Computed values

Compound	Symmetry	Method	Bulk modulus [GPa]
Ir2 Nb1 Ti1 Y1	I-4m2, tetragonal	PET-OMAD-S (machine-learned potential)	159
Ru4 Sn4 Sr3	I-43m, cubic	PET-OMat-S (machine-learned potential)	77
Y4InS3	I4/mmm	HSEsol	84
Nb5VCr2	C2	DFT (PBEsol)	197